{"formula": "Ta₅NbW₃Ru₃", "sg": "Pm", "xc": "r2SCAN", "lattice parameter a [Å]": 6.392, "lattice constant b [Å]": 3.183, "length of lattice vector c [Å]": 9.580}